Calculated properties

[r²SCAN] Rh4EuSrAs4 (space group No. 123): magnetic moment = 0.00 μB per atom
[r2SCAN+rVV10] TcO4Se (space group No. 12): magnetic moment = 0.00 μB per atom
[r2SCAN+U] FeNbCl6 (space group C2) (remark: the magnetic order is undecided): magnetic moment = 0.00 μB per atom
[r²SCAN] Hg2Sm (space group No. 191) (remark: 4f moments left out; the magnetic order is undecided): magnetic moment = 0.07 μB per atom